DFT results

scalar-relativistic r2SCAN run on an isolated pair of neutral Xe and Au atoms, lowest electronic state found, the interaction energy over the bare nuclei's repulsion (remark: not checked against measurements) finished: ratio of the interatomic potential to the unscreened nuclear Coulomb repulsion at 0.4 Å = 0.0587, ratio of the interatomic potential to the unscreened nuclear Coulomb repulsion at 0.45 Å = 0.0462, ratio of the interatomic potential to the unscreened nuclear Coulomb repulsion at 0.5 Å = 0.0372, ratio of the interatomic potential to the unscreened nuclear Coulomb repulsion at 0.6 Å = 0.0250, ratio of the interatomic potential to the unscreened nuclear Coulomb repulsion at 0.7 Å = 0.0169, ratio of the interatomic potential to the unscreened nuclear Coulomb repulsion at 0.8 Å = 0.0117
CCSD(T)//ωB97X-D3(BJ) run on gas-phase ion-pair formation e⁻ + PH(NHMe)2 → PH(NHMe)⁻ + NHMe⁺ (rearranged) + e⁻ (remark: not checked against measurements) finished: thermochemical reaction threshold ΔE(0 K) = 8.42 eV
r2SCAN-D4//ωB97X-D3(BJ) run on gas-phase dissociative electron attachment e⁻ + Zn(SMe)2 → Zn(SMe) + SMe⁻ (remark: not checked against measurements) finished: thermochemical reaction threshold ΔE(0 K) = 1.50 eV
r2SCAN+rVV10 run on 1,3-dimethylimidazol-2-ylidene adsorbed on amorphous SiO2 with 4.1 F per nm², coverage 0.69 per nm², intact (remark: one small patch, and a learned potential made the glass; the surface is metastable, as it has a lower form) finished: min. d(C–Si), adsorbate C to surface Si = 2.01 Å, maximum change in C–N bond length upon adsorption = 0.011 Å
RPBE//rev-vdW-DF2 run on MoO2Br2* dissociation to MoO2Br* + Br* at the (111) surface of molybdenum (remark: this method puts whole depositions too far uphill) finished: reaction energy for separately adsorbed reactants and products = -0.69 eV
rev-vdW-DF2 run on SiF2I2* dissociation into SiF2I* and I* on the Si-terminated C49-TiSi2(021) surface (a < c < b) (remark: this method missed its lab check) finished: energy barrier for the surface reaction from the adsorbed initial state = 0.09 eV, ETS relative to the gas-phase reactant = -0.35 eV
rev-vdW-DF2 run on clean Ru(0001), ordered monolayer of the phosphonic acid C8H19O3P (R-PO(OH)2 → RPO3* + H2, R = octyl), 3.17 molecules per nm², 1 per cell (remark: this kind of calculation missed its lab check; such tilts were far too large) finished: tail-group tilt (from surface normal) = 51 °
r2SCAN-D4/SMD//B3LYP-D4 run on aqueous cleavage of the P-O bond of [P(O)(OH)2-OP(O)2(OH)]⁻ by water, 3 further explicit waters, in pure water, direct path with no adduct (remark: this method missed its lab check) finished: Gibbs free energy of activation ΔG‡ at 25 °C for the greatest climb from the reactants or any previously reached minimum = 114.7 kJ mol⁻¹, log10 of the Eyring rate constant per bond (s⁻¹) in pure water at 25 °C = -7.3
B2GP-PLYP-D3(BJ)//ωB97X-D3(BJ) run on gas-phase dissociation GeH(OMe)2 → Ge(OMe)2 + H (remark: not checked against measurements) finished: dissociation energy at 0 K = 1.02 eV
ωB97M-V//r2SCAN+rVV10 run on amorphous MoO3 with an OH density of 4.1 nm⁻², as a model of native Mo oxide, butanal adsorbed, 1.46 nm² cell (remark: not checked against measurements; one patch of a glass that a learned potential made) finished: non-dissociative adsorption energy (negative if bound) = -0.99 eV
LAK on r2SCAN geometries run on amorphous InGaZnO4, In atom (neighbours O at 2.06, 2.06, 2.11 and 2.14 Å; nearest metal Ga at 3.02 Å; 2.18 Å from the defect) at an O vacancy (charge +1; the missing O was bonded to 3 In; nearest metals In at 1.9 Å, In at 2.0 Å, In at 2.2 Å, Zn at 3.1 Å and In at 3.2 Å) (remark: a learned potential made the glass; it may ionize in a larger cell; this form is never the stable one in HSE06) finished: Ns↑ − Ns↓ in the atom's PAW sphere = 0.006 electrons, p contribution to the atom's net spin in its projector augmented-wave (PAW) sphere = 0.003 electrons, local d spin magnetization in the PAW sphere = 0.004 electrons
r2SCAN + spin-orbit coupling run on RuSn2 (space group I4/mcm), r2SCAN structure finished: ⟨vF⟩ = 6.55 ×10⁵ m/s
r2SCAN + Landauer transport run on the hcp Ru(0001) / one sheet of h-BN / hcp Ru(0001) junction, listed from the bottom up, matched at 13:16:13 surface cells, strained by up to 1.4%, each crystal's close-packed rows turned from the last one's by 14° then 14°, taking the sheet's zigzag rows (remark: this method missed its lab check on sharp joins of pure metals; an idealized interface; a layer is distorted or partly rebuilt) finished: Sharvin-corrected specific resistance = 3.08 fΩ m², mean electron reflectivity = 83.8 %, ballistic Landauer conductance per unit area = 0.2718 ×10¹⁵ S/m²
r2SCAN-D4/SMD//B3LYP-D4 with no outer waters and a literature proton hydration energy run on dissociation of aqueous [In(HO2)(H2O)5]²⁺ into [In(HO2)(OH)(H2O)4]⁺ and H⁺, ligand, in any protonation state: peroxide (remark: the same calculation in ωB97M-V/SMD missed its lab check; the method's mean absolute error on like measurements is 4.0 log units) finished: acidity constant pK_a at 25 °C = 0.6
r2SCAN with semicore states run on amorphous Ga-Zn-O with Ga:Zn = 2:1, O atom (bonded to 2 Ga and 1 Zn at 1.87 to 1.93 Å), defect-free, quenched sample 1 (remark: such values missed their lab check; a learned potential made the glass) finished: ¹⁷O QCC (C_Q) = 5.18 MHz
r2SCAN+rVV10 run on β-Si3N4(0001) with 6.0 NH2 and 6.0 NH per nm², reaction N-H* + N-SiH2(NHtBu)* → (N)2SiH2* + tBuNH2 (later ligand exchange; following N-H* + SiH2(NHtBu)2 → N-SiH2(NHtBu)* + tBuNH2; the grafted Si is bonded to one NH of the surface), 1.50 nm² cell finished: Si-N bond length of the newly formed bond in the product = 1.76 Å, H-N bond length of the newly formed bond in the product = 1.01 Å
r2SCAN on r2SCAN+rVV10 geometries run on hydroxylated (0001) surface of α-Al2O3 with a bridging OH density of 15.3 nm⁻², intact adsorbed TiF4, coverage 0.73 per nm² finished: vacuum level with the adsorbate relative to that of the adsorbate-free surface = 1.15 eV
harmonic transition-state theory on rev-vdW-DF2 run on the reaction Cu(acac)2* → Cu(CH3C(O)CHC(CH2)O)(acac)* + H* on Al-terminated θ-CuAl2(001), acac: acetylacetonate (remark: this method missed its lab check on barriers; it probably has a faster way to split) finished: log10 of the reactive sticking coefficient at 300 °C = 0.0
ωB97M-V//ωB97X-D3(BJ) run on product complex of the gas-phase reaction Al(CH3CH(CH3)O)(CH3)2 + Si(OH)(OSiH3)3 → Al(CH3)2(OH) + Si(OSiH3)3(OCH(CH3)2), singlet; second reactant: a molecular model of a lone silanol; surface modeled: silica (remark: not checked against measurements) finished: ΔH(298 K) relative to separated reactants = -111.9 kJ mol⁻¹
PBE0-D3(BJ)//ωB97X-D3(BJ) run on gas-phase ion-pair formation e⁻ + SnCl3(NMe2) → SnCl2(NMe2)⁺ + Cl⁻ + e⁻ (remark: not checked against measurements) finished: thermochemical reaction threshold ΔE(0 K) = 7.68 eV
binary-encounter-Bethe (BEB) theory on Hartree-Fock orbitals with an ωB97M-V threshold run on gaseous TiF2(OH)2, name: difluorodihydroxotitanium (remark: not checked against measurements; Hartree-Fock's electronic state may differ from DFT's) finished: total electron ionization (EI) cross-section maximum = 8.18 Å², electron kinetic energy at the ionisation cross-section peak (E_peak) = 109 eV
PBE0-D3(BJ) run on gas-phase reaction InH2I → InH + HI (remark: not checked against measurements) finished: enthalpy of activation, ΔH‡, at T = 298 K for one step = 156.0 kJ mol⁻¹, one-step entropy change on activation at 298 K and 1 bar = 8 J/(mol K)
r2SCAN run on monoclinic hafnium(IV) oxide (space group P2_1/c), Hf-site vanadium, net spin 1 μB at charge 0 and 2 μB at charge -1 (remark: such energies were too low in their lab check) finished: photon energy of vertical emission on electron capture at charge 0, if radiative = 1.47 eV, vertical optical ionization energy, electron to the conduction band, initial charge state -1 = 3.45 eV
r2SCAN run on Cl at the coincidence boundary between Cu (111) and Ru (0001), one solute atom per 0.72 nm², matched at 13:12 surface cells, rotated by 16.1°, Ru strained by -2.7% and -2.7% (remark: not checked against measurements; an idealized interface, with no sites tried inside the Ru) finished: ΔE_seg for the most stable segregation site, bulk Cu substitutional reference (negative = attractive) = -0.47 eV